- oxygen vacancy in TiN(001)/m-HfO$_{2}$(010)/TiN(001) stack with 3.7 extra O atoms per nm², in monoclinic HfO$_{2}$, 9.6 Å from the outermost electrode layer at interface 2, site with 4 Hf nearest neighbours, areal density 9.4×10¹³ cm⁻²: r²SCAN (remark: one site in one model; another charge is nearly as low) charge state at the electrode Fermi level 1 e, Bader electron transfer from the defect to the electrode 0.57, d$_{min}$(Hf–Hf) across the vacancy 3.54 Å